DFT results

formula & space group & functional & remark & top optical phonon [cm-1] \\
\hline
LiNbF3 & P63/mmc & PBEsol & without LO-TO splitting & 555 \\